Compound, Symmetry, Case, Method, Remark, Result
Fe₂Co₃Ni₂, "C2/m, no. 12", -, r2SCAN + SOC, -, orbital moment μ_L of Fe for spins parallel to [1 0 −0.37] 0.060 Bohr magnetons; orbital moment μ_L of Ni for spins parallel to [1 0 −0.37] 0.051 Bohr magnetons; orbital moment μ_L of Fe for b-axis magnetisation 0.054 Bohr magnetons
Ba3ScZr2O9, P-3m1, -, r2SCAN, -, magnetic Curie temperature 69 K; spin-wave stiffness 524 meV Å²; exchange stiffness constant 0.93 pJ/m
TlLuTe₂, "R-3m, no. 166", -, r2SCAN + SOC, "The undoped crystal's own electrons and holes change the coefficient by 10 μV/K or more up to 10¹⁸ per cm³ at 900 K, and the second set's often at heavier doping and lower temperature too. Those values hang on the gap, and on giving electrons and holes the same relaxation time. r2SCAN usually makes a gap too narrow. HSE06 gives these bands a gap of 0.79 eV", "undoped a-axis Seebeck coefficient at room temperature 83 μV K⁻¹; undoped a-axis Seebeck coefficient at 600 K -6 μV K⁻¹; thermopower S (undoped, c direction, 300 K) 881 μV K⁻¹"
Sc₄Sb₃, "C2/m, no. 12", -, r2SCAN, -, magnetic Curie temperature 123 K; Weiss temperature θ_W 177 K; energy span of the magnon dispersion 286 meV; spin-wave stiffness 330 meV Å²; exchange stiffness constant 1.1 pJ/m
NbIrAl₂, "P4/mmm, no. 123", recoil-free γ-ray resonance absorption by iridium-193, r2SCAN, -, ΔE_Q(Ir) 1.58 mm/s; V_zz at the Ir nucleus 10.3 ×10²¹ V/m²; asymmetry parameter η of the Ir EFG tensor 0.00
VFe4Ge, C2/m, -, r2SCAN + SOC, -, V orbital moment for magnetization along [103] -0.025 Bohr magnetons
C(110) [Fd-3m] grown on Cu₂SiS₃(010) [Cc], -, -, r2SCAN+rVV10, -, ideal work of separation 1.55 J m⁻²; potential step due to the interface dipole 0.22 eV
EuNi₂Ge₂, "I4/mmm, no. 139", -, r2SCAN, -, position of the lowest plasmon resonance 15.07 eV
Ba₄Bi₃SbO₁₂, "C2/m, no. 12", -, r2SCAN + SOC, "The undoped crystal's own electrons and holes change the coefficient by 10 μV/K or more up to 10¹⁸ per cm³ at 900 K, and the second set's often at heavier doping and lower temperature too. Those values hang on the gap, and on giving electrons and holes the same relaxation time. r2SCAN usually makes a gap too narrow. HSE06 gives these bands a gap of 1.33 eV", intrinsic Seebeck coefficient along the direction of highest electrical conductivity at 900 K 16 μV K⁻¹
PaNpO₄, "P4/mmm, no. 123", -, r2SCAN, -, density of states at the Fermi level 0.14 per eV per atom; band value of the electronic specific heat coefficient 2.04 mJ/(mol K²)
HfZr₂Ir₂CuAl₃, "Amm2, no. 38", recoil-free γ-ray resonance absorption by iridium-193, r2SCAN, -, ΔE_Q(Ir) 6.64 mm/s; V_zz at the Ir nucleus 43.1 ×10²¹ V/m²; asymmetry parameter η of the Ir EFG tensor 0.04
In₀.₈₇₅Al₀.₁₂₅P₀.₃₁₂₅Sb₀.₆₈₇₅/InAlSb (In fraction 0.375) heterojunction on a (001) In₀.₄₃₇₅Al₀.₅₆₂₅Sb substrate, -, -, HSE06 + SOC, -, CBO (In₀.₃₇₅Al₀.₆₂₅Sb relative to In₀.₈₇₅Al₀.₁₂₅P₀.₃₁₂₅Sb₀.₆₈₇₅) 0.740 eV; theoretical band gap E_g of In₀.₈₇₅Al₀.₁₂₅P₀.₃₁₂₅Sb₀.₆₈₇₅ 0.387 eV
Ag2HgIBr3, Cm, -, r2SCAN+rVV10, -, V_zz at the Hg nucleus -31.0 ×10²¹ V/m²; asymmetry parameter η of the Hg EFG tensor 0.04; magnitude of C_Q(Hg) 290 MHz; highest Hg NQR frequency 145 MHz
Ba₃O₂(AsO₄), "Cmc2₁, no. 36", -, r2SCAN shifted to the HSE06 gap, -, absorption coefficient at 589 nm from direct transitions 7.2 per μm
skutterudite CoP₃, -, interstitial H (Hᵢ), HSE06, -, (1−/0) charge transition level above the VBM 0.00 eV; (1−/0) charge transition level below the CBM 0.19 eV
SrYMnS₄, "P-1, no. 2", -, r2SCAN, -, maximum local spin magnetic moment μ_spin within a sphere 3.55 Bohr magnetons